Simulation summary

Calculations on a defect pair of the gallium vacancy and a substitutional manganese impurity at the gallium site in wurtzite GaN (charge +1, spin 2, about C1 symmetry, nucleus: Ga with 4 N at 1.93 to 1.95 Å, 5.17 Å from the atom with the most spin) with DD-PBE0 on HSE06 geometries (remark: a state with opposed spins is lower; the ground state is unsure; the isotropic part lacks core polarization) yield an A_iso(⁶⁹Ga) of -23.5 MHz and an anisotropic part (A∥ − a_iso)/2 of the ⁶⁹Ga hyperfine interaction of -0.32 MHz.